Calculated properties

Mg3BePo4 (space group P-43m) was studied in PBEsol (remark: doubtful), where its static dielectric constant equals 10.
The (110) facet of zinc-blende BePo (space group F-43m) (8.2 Å film) was studied in TASK, where its ionization potential equals 5.0 eV.
Within BEEF-vdW, the (010) facet of K2CuNbSe4 (space group Fddd) (10.0 Å film) (remark: doubtful: it includes the strain energy of another functional's geometry) is found to have a surface energy of 0.3 J/m2.
Within PBEsol, CoPt2Ni2 (space group R3m) is found to have a bulk modulus of 248 GPa.
MgCr2Te4 (space group I41/amd) was studied in PBEsol+SOC, where its largest spin moment on one atom equals 3.021 μB and its largest orbital moment on one atom, in size equals 0.024 μB.
Within PET-OMat-S (machine-learned potential), MgLaNi2Ga2 (space group P-3m1) is found to have a shear modulus (Hill average) of 36.25 GPa, a Young's modulus (Hill average) of 94.57 GPa, an elastic constant C11 of 146.9 GPa, an elastic constant C12 of 54.28 GPa, an elastic constant C13 of 52.10 GPa and an elastic constant C33 of 118.2 GPa.
Within HSE06, Y_Ba (9-fold site) in Ba3Hf2O7 (space group I4/mmm) (1 in 6) is found to have a calculated widest gap near the Fermi level of 3.959 eV, a calculated gap between filled and empty levels of 0.656 eV, a net spin moment of the cell of 1 μB and a largest spin moment on one atom of 0.228 μB.
The (001) facet of TaNb5Mo6 (space group Immm) (20.3 Å film) was studied in HSE06 (remark: doubtful: it includes the strain energy of another functional's geometry), where its surface energy equals 2.9 J/m2.
Within r2SCAN, the (0001) facet of ilmenite CoTiO3 (13.8 Å film) (remark: doubtful: it includes the strain energy of another functional's geometry) is found to have a surface energy of 1.2 J/m2.
Al3Pt2 (space group P-3m1) was studied in GAM, where its volume equals 16 Å³/atom.
Within HSE06, Co_Hf in t-HfO2 (12.5% Co) is found to have a calculated widest gap near the Fermi level of 2.637 eV, a calculated gap between filled and empty levels of 2.388 eV, a net spin moment of the cell of 5 μB and a largest spin moment on one atom of 3.313 μB. When undoped HfO2 (phase not stated) is measured, the band gap is 5.65 eV (indirect).
Ga substituting for Sn in ZrSnS3Se (space group Pmn21) (1 in 4) was studied in rVV10, where its substitution energy equals 0.4 eV.
Within HSE06, the (100) facet of VRuGa (space group I4mm) (10.5 Å film) is found to have a work function of 4.1 eV.
Within HSE06, the (110) facet of SrLa2Ag (space group P4mm) (8.0 Å film) is found to have a calculated band gap of 0.0 eV.
Within HSE06, Ba3CaF8 (space group I4/mmm) is found to have a calculated widest gap near the Fermi level of 8.532 eV and a calculated gap between filled and empty levels of 8.532 eV.
Within r2SCAN, CrCoB (space group Fmmm) is found to have a magnetic moment of 0.5 μB/atom.
Sn_Ta in 1T-TaS2 (1 in 18) was studied in HISS (remark: doubtful: the cells may differ in a second way, such as a distortion that only some of them made, so their differences needn't come from the stated change), where its density of states within about 0.4 eV of the Fermi level equals 0.324 states/eV per atom.
Sn_Pb (site 2 of 2) in Cs3RbCd2Pb2 (space group Pm) (1 in 8) was studied in r2SCAN, where its calculated widest gap near the Fermi level equals 0.458 eV and its calculated gap between filled and empty levels equals 0.458 eV.
Within MVS, the (110) facet of Co2ZnAl3 (space group P4/mmm) (8.1 Å film) is found to have a density of states within about 0.2 eV of the Fermi level of 0.406 states/eV per atom, a spin polarisation near the Fermi level of -1.38 % and a largest spin moment on one atom of 1.261 μB.
A neutral Ar interstitial in AuAg (space group P-3m1) (36-atom cell) was studied in r2SCAN (remark: doubtful), where its density of states within about 0.4 eV of the Fermi level equals 0.293 states/eV per atom.
Ca_Na in NaLiBa2H6 (space group P4/mmm) (1 in 4) was studied in HSE06 (remark: doubtful: it includes the strain energy of another functional's geometry), where its substitution energy equals 0.3 eV.
Within HSE06, the (010) facet of Pd3AgTe (space group P21/m) (7.1 Å film) is found to have a calculated band gap of 0.0 eV.
A neutral F interstitial in Ga5AlAsSb5 (space group Pm) (24-atom cell) was studied in HSE06, where its calculated gap between filled and empty levels equals 0.000 eV.
Within LDA, neutral V_O (site 7 of 8) in HfTi2GeO8 (space group Pm) (24-atom cell, from the pure elements) (remark: doubtful: it includes the strain energy of another functional's geometry) is found to have a formation energy of 6.5 eV.
Within PBEsol, H_O (4-fold site) in In2Si2O7 (space group Fd-3m) (1 in 28) is found to have a substitution energy of 5.2 eV.
Neutral Y_W in Y3WO7 (space group C2221) (44-atom cell) was studied in PBEsol, where its density of states within about 0.4 eV of the Fermi level equals 0.178 states/eV per atom.
Within MS-PBEl, V2CoPd (space group P4/mmm) is found to have a density of states within about 0.2 eV of the Fermi level of 0.971 states/eV per atom and a mean Fermi velocity of 3.502 10⁵ m/s.
Within rev-vdW-DF2, a nanosheet of Sn2SSe (space group Pmc21) (4 layers) (remark: doubtful) is found to have an electron affinity of 4.0 eV.
LiGaSi2O6 clinopyroxene (space group C2/c) was studied in HSE06, where its shortest distance between two atoms equals 1.596 Å.
Within HSEsol, WTi2O6 (space group P-31m) is found to have a largest spin moment on one atom of 0.743 μB.
Within HSE06+SOC, Y3Al5O12 garnet is found to have a calculated widest gap near the Fermi level of 6.306 eV and a calculated gap between filled and empty levels of 6.306 eV. When Y3Al5O12 (Ia-3d) is measured, the band gap is 6.5 eV.
Sn8Ge3Si5 (space group Pm) was studied in OFR2, where its density of states within about 0.4 eV of the Fermi level equals 0.106 states/eV per atom.